Calculated properties

Ti4Cu5Ag7 [P-43m] | GGA-PBEsol (remark: doubtful: the cell and its end members may not have kept one structure) | mixing enthalpy with respect to Fm-3m TiCu3 and Fm-3m TiAg3: 71.92 meV atom⁻¹
Ti4CuAg11 [Pm-3m] | GGA-PBEsol (remark: doubtful: the cell and its end members may not have kept one structure) | mixing enthalpy with respect to Fm-3m TiCu3 and Fm-3m TiAg3: 18.52 meV atom⁻¹